Computed values

Formula & Space group & Case & Theory & Remark & Result \\
\hline
4H-silicon carbide & P63mc & H–Al defect pair (H_i–Al_Si), 4H polytype, charge -1, spin 1/2, on the quasi-cubic site of Si, about Cs symmetry, nucleus: Si with 4 C at 1.87 to 1.91 Å and 1 H at 1.94 Å, 1.94 Å from the atom with the most spin, mean of 2 alike & HSE06 & this charge is never the stable one & site spin magnetisation (Voronoi-cell integration) 0.015 electrons; integrated s spin density inside the atomic PAW sphere 0.003 electrons; N_p↑ − N_p↓ in the atom's PAW sphere -0.004 electrons; atomic d spin population ρ_d (PAW sphere) 0.013 electrons \\
beta-Si3N4 & P63/m & interstitial Pt, charge +1, spin 1/2, about Ci symmetry, nucleus: Si with 4 N at 1.71 to 1.77 Å, 2.82 Å from the atom with the most spin, mean of 2 alike & HSE06 & - & site spin magnetisation (Voronoi-cell integration) -0.002 electrons; N_p↑ − N_p↓ in the atom's PAW sphere -0.001 electrons \\